Calculated properties

compound & space group & case & functional & remark & result \\
\hline
dicalcium stannate (Ca2SnO4) & Pbam & Ag_Ca, 1 in 8 & r2SCAN meta-GGA & - & cell spin magnetic moment 1 μ_B; largest local spin magnetic moment μ_spin 0.428 μ_B \\
AlZnZr2 & - & slab cut parallel to the (100) plane, about 11 Å thick ({110} on the underlying tetragonal axes), with Ga for the outermost Al & r2SCAN meta-GGA & - & workfunction 3.79 eV \\
Nb4Pd9Pt3 & Cm & - & r2SCAN meta-GGA & - & average nearest-neighbor distance around Pt (CN = 12) 2.794 Å; average nearest-neighbor distance around Pd (CN = 12) 2.793 Å \\
SnAl4Ag3Ba2 & C222 & - & DFT-LDA & - & density of states N(E) averaged over approximately E_F ± 0.4 eV 0.548 states/eV per atom \\
ZnSnSe2 & P6_3mc & 2D slab, 2 layers & r²SCAN+D3(BJ) & doubtful & E_vac − E_CBM 5.70 eV \\
Pb2MgI6 & C2/m & 2D slab, 2 layers & r²SCAN+D3(BJ) & - & E_vac − E_CBM 3.35 eV \\
Tl2MgCl4 & C2/m & (001) face, 15.1 Å film & DFT (PBEsol) & - & IP 6.09 eV \\
CdPb2Se2Te & Immm & - & optB86b-vdW & - & density of states N(E) averaged over approximately E_F ± 0.2 eV 0.057 states/eV per atom \\